Calculated properties

HISS predicts that Cl on O's site in amorphous In-Ga-Zn oxide (In:Ga:Zn = 1:1:2) (at an O site originally bonded to In at 2.04 Å, Zn at 2.07 Å, Zn at 2.10 Å, In at 2.17 Å) (remark: a learned potential made the glass; not checked against measurements; one site in one model; includes a lasting rearrangement of the glass) has an energy change on filling the oxygen vacancy from ½Cl<sub>2</sub> (charge 0 before and +1 after, Fermi level at the conduction band edge, negative if favourable) of -2.37 eV.